First-principles data

[harmonic transition-state theory on r2SCAN+rVV10//rev-vdW-DF2] SiH2I2(ads) → SiHI2(ads) + H(ads) on C54 TiSi2(111) (Si termination, CH3 precoverage 10.3 nm⁻²), 1.36 nm² cell (remark: the same calculation in rev-vdW-DF2 missed its lab check on clean surfaces' barriers; the layer has a lower arrangement that the search missed; the surface itself rearranges; counts from the reactant's rearranged layer; may include a further rebuilding of the surface; the barrier may be too low, as DFT didn't follow the whole path): log10 of the reaction probability per collision from the gas (300 °C, if the layer doesn't block it) = -13.2
[harmonic transition-state theory on RPBE//rev-vdW-DF2] the reaction Si2H6* → 2 SiH3* on Si-terminated NiSi2(111) precovered with 15.6 Si per nm², 1.15 nm² cell: log10 of the reaction probability per collision from the gas (300 °C) = -17.1
[harmonic transition-state theory on rev-vdW-DF2] reaction Ir(C2H4)2(Cp)* → Ir(cyclo[CCHCHCHCH])(C2H4)2* + H* on Ir(111) precovered with 5.6 NH per nm², 1.61 nm² cell (remark: this method missed its lab check on clean surfaces' barriers; counts from the reactant's rearranged layer; the search may have missed a lower arrangement of the layer; may be too fast, as any rise to the separated fragments isn't counted): log10 of the reaction probability per collision from the gas (300 °C, if the layer doesn't block it) = -2.3
[harmonic transition-state theory on RPBE//rev-vdW-DF2] reaction Cu(P(CH3)3)(Cp)* → Cu(cyclo[CCHCHCHCH])(P(CH3)3)* + H* on Al-terminated θ-CuAl2(001) precovered with 2.7 CH3CH(CH2)CH3 per nm², 1.83 nm² cell (remark: the barrier may be far too high, as the path may not begin at the reactant's lowest pose; the surface itself rearranges; the search may have missed a lower arrangement of the layer; may be too fast, as any rise to the separated fragments isn't counted): log10 of the reaction probability per collision from the gas (300 °C, if the layer doesn't block it) = -17.0